First-principles data

When orthorhombic CoPt<sub>2</sub>Cu<sub>2</sub>Al (Fmm2, #42) is calculated with PET-OMat-S (machine-learned potential), the ΔH<sub>f</sub> is -0.05 eV/atom.
When rhombohedral Be<sub>3</sub>ZnSTe<sub>3</sub> (R3m, #160) is calculated with hybrid DFT (HSE06), the ΔH<sub>f</sub> is -0.59 eV/atom.
When PbCdSn2Te4 (I4/mmm) is calculated with SevenNet-0 (machine-learned potential), the ΔH<sub>f</sub> is -0.35 eV/atom.
We ran r2SCAN+D3(BJ) on monoclinic TaV<sub>2</sub>S<sub>3</sub>Se<sub>3</sub> (Cm, #8) (remark: doubtful: it includes the strain energy of another functional's geometry) and found that its ΔH<sub>f</sub> is -1.02 eV/atom.
When cubic Ta<sub>3</sub>Pd (Pm-3n, #223) is calculated with SevenNet-0 (machine-learned potential), the ΔH<sub>f</sub> is -0.16 eV/atom.
When monoclinic AgZn<sub>2</sub>ScSe<sub>4</sub> (Pm, #6) is calculated with vdW-DF-C09, the ΔH<sub>f</sub> is -0.72 eV/atom.
When tetragonal Ni<sub>5</sub>Al<sub>4</sub>Ge (P4/mmm, #123) is calculated with MS-B86bl, the ΔH<sub>f</sub> is -0.59 eV/atom.
When Ba2SrY3Ag3Ga3 (Imm2) is calculated with BLYP (remark: doubtful: it includes the strain energy of another functional's geometry), the ΔH<sub>f</sub> is -0.34 eV/atom.
We ran DFT-PBEsol on 4H-ZnSe (started as P63mc (form 2)) and found that its ΔH<sub>f</sub> is -0.67 eV/atom. When ZnSe (F-43m) is measured, the formation enthalpy is -170.3 kJ/mol.
We ran PET-OMat-S (machine-learned potential) on orthorhombic Fe<sub>5</sub>CoNi<sub>6</sub> (Cmmm, #65) and found that its ΔH<sub>f</sub> is -0.06 eV/atom.
We ran SevenNet-l3i5+D3(BJ) (machine-learned potential) on trigonal TiS<sub>2</sub>O<sub>6</sub> (P-3m1, #164) and found that its ΔH<sub>f</sub> is -1.76 eV/atom.
When tetragonal Pb<sub>7</sub>Si (P-4m2, #115) is calculated with LAK, the ΔH<sub>f</sub> is 0.20 eV/atom.
We ran PBEsol+D3 on Au2AlGaS4 (I222) (remark: doubtful: it relaxed to a cell whose proportions differ from the given one's by over 8%) and found that its ΔH<sub>f</sub> is -0.66 eV/atom.
When trigonal MnCo<sub>3</sub>Ga<sub>2</sub> (P-3m1, #164) is calculated with DFT (r2SCAN), the ΔH<sub>f</sub> is -0.25 eV/atom.
When monoclinic Ti<sub>3</sub>Al<sub>7</sub> (C2/m, #12) is calculated with DFT-PBEsol, the ΔH<sub>f</sub> is -0.42 eV/atom.
When monoclinic Ag<sub>2</sub>In<sub>2</sub>STe<sub>3</sub> (C2, #5) is calculated with DFT-PBEsol, the ΔH<sub>f</sub> is -0.26 eV/atom.
When tetragonal Y<sub>2</sub>Ni<sub>3</sub>SnGe<sub>4</sub> (P-4m2, #115) is calculated with BEEF-vdW (remark: doubtful: it includes the strain energy of another functional's geometry), the ΔH<sub>f</sub> is -0.50 eV/atom.
We ran DFT (r2SCAN) on Ca2NbIrO6 (Fm-3m) and found that its ΔH<sub>f</sub> is -2.53 eV/atom.
When orthorhombic SbGaO<sub>3</sub> (Pnma, #62) is calculated with DFT (LDA) (remark: doubtful: it includes the strain energy of another functional's geometry), the ΔH<sub>f</sub> is -1.73 eV/atom.
When triclinic SnPd<sub>3</sub>Te<sub>2</sub>Se<sub>6</sub> (P1, #1) is calculated with DFT-PBEsol, the ΔH<sub>f</sub> is -0.34 eV/atom.
When rhombohedral KBrF<sub>2</sub> (R-3m, #166) is calculated with vdW-DF-cx, the ΔH<sub>f</sub> is -2.00 eV/atom.
We ran DFT (r2SCAN) on tetragonal Pb<sub>2</sub>SnS<sub>3</sub> (I4/mmm, #139) and found that its ΔH<sub>f</sub> is -0.59 eV/atom.
When tetragonal Co<sub>7</sub>GeSi<sub>6</sub> (P4/mmm, #123) is calculated with MACE-MPA-0 (machine-learned potential), the ΔH<sub>f</sub> is -0.39 eV/atom.
When rhombohedral Cd<sub>7</sub>S<sub>3</sub>Te<sub>4</sub> (R3m, #160) is calculated with mBEEF (remark: doubtful: it includes the strain energy of another functional's geometry), the ΔH<sub>f</sub> is -0.59 eV/atom.
When rhombohedral CsCl<sub>3</sub> (R-3m, #166) is calculated with RPA@r2SCAN, the ΔH<sub>f</sub> is -1.13 eV/atom.
We ran PET-OMat-S (machine-learned potential) on Mn3Pt5 (P4/mmm) (remark: not the ground state) and found that its ΔH<sub>f</sub> is -0.34 eV/atom.
We ran DFT (LDA) on tetragonal Sc<sub>5</sub>Bi<sub>4</sub>S (I4/mmm, #139) (remark: doubtful: it includes the strain energy of another functional's geometry) and found that its ΔH<sub>f</sub> is -0.95 eV/atom.
We ran DFT-PBEsol on tetragonal CsRbLi<sub>2</sub>Te<sub>2</sub> (P4mm, #99) and found that its ΔH<sub>f</sub> is -1.07 eV/atom.
When rhombohedral BaHfS<sub>3</sub> (R-3, #148) is calculated with DFT (r2SCAN), the ΔH<sub>f</sub> is -2.09 eV/atom.
When VMo2S4 (C2/m) is calculated with MS-PBEl, the ΔH<sub>f</sub> is -0.75 eV/atom.
When YTiF6 (Fm-3m) is calculated with DFT (LDA), the ΔH<sub>f</sub> is -3.99 eV/atom.
When tetragonal PtNi<sub>6</sub>Cu (P4/mmm, #123) is calculated with MACE-MPA-0 (machine-learned potential), the ΔH<sub>f</sub> is -0.01 eV/atom.